Computed values

When the gas-phase ligand exchange Al(CH3)2Cl + Si(CH3)3(N(CH3)2) → Al(N(CH3)2)(CH3)2 + SiCl(CH3)3 is calculated with transition-state theory with Eckart tunneling on PBE0-D3(BJ)//ωB97X-D3(BJ) (remark: not checked against measurements), the log10(k∞/cm³ molecule⁻¹ s⁻¹) at 100 °C is -22.0, the log10(k∞/cm³ molecule⁻¹ s⁻¹) at 200 °C is -20.9, the log10(k∞/cm³ molecule⁻¹ s⁻¹) at 300 °C is -20.2 and the log10(k∞/cm³ molecule⁻¹ s⁻¹) at 400 °C is -19.6.